BeMgC₄ (Cmmm) by LDA (remark: doubtful: the cell and its end members may not have kept one structure) → MgC₂–BeC₂ mixing energy (P42/mnm endmembers as reference) 7.895 meV per atom